With optB88-vdW//rev-vdW-DF2, we obtain for Rh2P (dirhodium phosphide) (Fm-3m) (remark: not checked against measurements) a harmonic Gibbs free energy of formation at 200 °C from solid Rh and black phosphorus of -0.674 eV atom⁻¹, a harmonic Gibbs free energy of formation at 300 °C from solid Rh and black phosphorus of -0.671 eV atom⁻¹ and a harmonic Gibbs free energy of formation at 400 °C from solid Rh and black phosphorus of -0.669 eV atom⁻¹.
With r2SCAN+rVV10, we obtain for the reaction Cl* + H* → HCl(g) (recombinative desorption) at neighbouring atoms of two dimers in one row (Si-Cl and Si-H) on Ge(001)-(2×1) with its surface layer replaced by Si, otherwise H-covered (slab model with a 2.56 nm² lateral cell) (remark: the saddle may be that of another motion) a zero-point energy correction to the activation energy of -0.07 eV.